DFT results

| Compound | observed | Theory | Remark | Result |
|---|---|---|---|---|
| NaCl-type lanthanum monoxide | - | r²SCAN | - | crystal density 7.54 g/cm³; E_hull (compound itself excluded from the hull) 13 meV per atom; cohesive energy 6.44 eV per atom; density of states at the Fermi energy 0.52 per eV per atom |
| Im-3m K(100) on P21/c Ba2Bi2O5(011) | - | r2SCAN+rVV10 | this method failed a lab check: work of separation | interfacial work of separation 0.561 J m⁻² |
| P4mm BaTiO3(100) on P-3m1 La2O3(0001) | - | r2SCAN+rVV10 with HSE06 band edges | - | valence band discontinuity ΔE_v (positive if higher in BaTiO3) -0.238 eV; conduction band discontinuity ΔE_c (positive if higher in BaTiO3) -2.23 eV |
| P2_1/c PrCuS2(001)/F-43m BAs(110) heterointerface | - | r2SCAN+rVV10 with HSE06 band edges | 4f levels left out | valence band discontinuity ΔE_v (positive if higher in PrCuS2) -0.388 eV; conduction band discontinuity ΔE_c (positive if higher in PrCuS2) -0.0850 eV |
| P-4m2 AlInAs2(001) [zincblende (100)] on Pnnm FeAs2(101) | - | r2SCAN+rVV10 | - | interfacial work of separation 1.34 J m⁻²; minimum distance across the interface d_min 2.48 Å; dipole-induced potential shift at the interface -0.718 eV |
| Pmmn CrSBr(001)/P4_2/mnm MnF2(100) heterointerface | - | r2SCAN+rVV10 with HSE06 band edges | - | valence band discontinuity ΔE_v (positive if higher in CrSBr) 0.537 eV; conduction band discontinuity ΔE_c (positive if higher in CrSBr) -2.55 eV |
| Fd-3m Ca2Nb2O7(110)/Pm-3m BaSnO3(110) heterointerface | - | r2SCAN+rVV10 with HSE06 band edges | - | valence band discontinuity ΔE_v (positive if higher in Ca2Nb2O7) 1.52 eV; conduction band discontinuity ΔE_c (positive if higher in Ca2Nb2O7) 1.87 eV |
| P6_3/mmc Ru(10-10) on top of P4/nmm SrTiN2(001) | - | r2SCAN+rVV10 | this method failed a lab check: work of separation | interfacial work of separation 1.59 J m⁻² |
| Fm-3m ZrO2(111) on top of P-3m1 La2O2Se(0001) | - | r2SCAN+rVV10 | - | interfacial work of separation 0.951 J m⁻²; minimum distance across the interface d_min 2.06 Å; dipole-induced potential shift at the interface 1.16 eV |
| Fm-3m K2SiF6(111) on top of Fm-3m RbF(100) | - | r2SCAN+rVV10 | - | interfacial work of separation 0.305 J m⁻²; minimum distance across the interface d_min 2.67 Å; dipole-induced potential shift at the interface 0.348 eV |
| P6_3/mmc GaS(0001)/Pnma BaCl2(001) heterointerface | - | r2SCAN+rVV10 with HSE06 band edges | - | valence band discontinuity ΔE_v (positive if higher in GaS) 0.996 eV; conduction band discontinuity ΔE_c (positive if higher in GaS) -2.98 eV |
| Pd on top of CdS(000-1) | Pd on CdS: Schottky barrier for electrons = 0.62 eV (300 K, n-type, highest reported value) | r2SCAN with HSE06 band edges | this method failed a lab check: a barrier's change between two contacts on one III–V crystal; this method failed a lab check: a barrier's change between two nitrides or other such compounds on Si or Ge | n-type SBH 0.355 eV; p-type SBH 1.81 eV |
| R-3m Ba2PCl(0001)/P-3m1 BaMg2Sb2(0001) heterointerface, coincidence cell 2 | - | r2SCAN+rVV10 with HSE06 band edges | - | valence band discontinuity ΔE_v (positive if higher in Ba2PCl) -0.174 eV; conduction band discontinuity ΔE_c (positive if higher in Ba2PCl) 0.475 eV |
| Hf on top of BeTe(001) | - | r2SCAN with HSE06 band edges | this method failed a lab check: a barrier's change between two contacts on one III–V crystal; this method failed a lab check: a barrier's change between two nitrides or other such compounds on Si or Ge | n-type SBH 1.02 eV; p-type SBH 1.39 eV |
| P4/nmm PbClF(001) on top of P4_2/mnm SnO2(110) | - | r2SCAN+rVV10 | - | interfacial work of separation 0.621 J m⁻²; minimum distance across the interface d_min 2.32 Å; dipole-induced potential shift at the interface -0.408 eV |
| P6_3/mmc Tb(10-10) on top of P6_3/m Si3N4(10-10) | - | r2SCAN+rVV10 | - | minimum distance across the interface d_min 2.22 Å; dipole-induced potential shift at the interface -1.81 eV |
| Pm-3m ThTe(110) on top of Pm-3m Ca3PN(110) | - | r2SCAN+rVV10 | this method failed a lab check: work of separation | interfacial work of separation 1.15 J m⁻² |
| I4/mmm Ba2ZrO4(001) on top of C2/m SrBi2O4(100) | - | r2SCAN+rVV10 | - | interfacial work of separation 0.362 J m⁻²; minimum distance across the interface d_min 3.02 Å; dipole-induced potential shift at the interface -0.403 eV |
| Pmc2_1 AlInN2(110) [wurtzite (10-10)]/P4_2/mnm TiO2(101) heterointerface | - | r2SCAN+rVV10 with HSE06 band edges | - | valence band discontinuity ΔE_v (positive if higher in AlInN2) 1.52 eV; conduction band discontinuity ΔE_c (positive if higher in AlInN2) 0.662 eV |
| P4/mbm Mo3B2(100) on top of Fm-3m MnO(100) | - | r2SCAN+rVV10 | - | minimum distance across the interface d_min 1.92 Å; dipole-induced potential shift at the interface 0.136 eV |
| F-43m AlP(110)/P2_1/c La2Si2O7(011) heterointerface | - | r2SCAN+rVV10 with HSE06 band edges | - | valence band discontinuity ΔE_v (positive if higher in AlP) 2.26 eV; conduction band discontinuity ΔE_c (positive if higher in AlP) -2.43 eV |
| P4_2/mnm MgF2(100)/P-4m2 InGaP2(001) [zincblende (100)] heterointerface | - | r2SCAN+rVV10 with HSE06 band edges | - | valence band discontinuity ΔE_v (positive if higher in MgF2) -6.90 eV; conduction band discontinuity ΔE_c (positive if higher in MgF2) 0.953 eV |
| Pa-3 PdAs2(100) on top of I4/mmm WSi2(001) | - | r2SCAN+rVV10 | - | interfacial work of separation 2.04 J m⁻²; minimum distance across the interface d_min 2.30 Å; contact potential V_c 0.613 eV |
| P6_3/mmc Mg(10-10) on top of P6_3/mmc Lu(10-11), coincidence cell 2 | - | r2SCAN+rVV10 | - | interfacial work of separation 1.98 J m⁻²; minimum distance across the interface d_min 3.08 Å; contact potential V_c 0.243 eV |